DFT results

[r²SCAN] BaCaNi (space group P21/m), uniaxial strain ∥ [100]: -1%: longest Ni bond length in the first coordination shell = 2.438 Å, avg. transverse strain εT = 0.328 %